DFT results

## bare TiN(100), reaction IMe → C5H7N2* + H* (by C-H scission, with the H going to the surface's N; IMe = 1,3-dimethylimidazol-2-ylidene), 1.16 nm² cell, gas at 10 Pa
transition-state theory on rev-vdW-DF2//r2SCAN+rVV10 results
remark: this method missed its lab check on sticking probabilities; with estimated vibrations
log10[k(250 °C)/s⁻¹] for the adsorbed precursor state reacting: 3.5

## bond scission of adsorbed MoO2Br that gives MoO2* and Br* on molybdenum (321)
harmonic transition-state theory on r2SCAN+rVV10//rev-vdW-DF2 results
remark: the same calculation in rev-vdW-DF2 missed its lab check on barriers
log10 k_fwd (s⁻¹) at 200 °C: 12.3
log10 k_fwd (s⁻¹) at 300 °C: 12.4
log10 k_fwd (s⁻¹) at 400 °C: 12.4
log10 of the reverse rate coefficient in s⁻¹ per surface site at 300 °C, for unit coverages of the reacting species: 4.2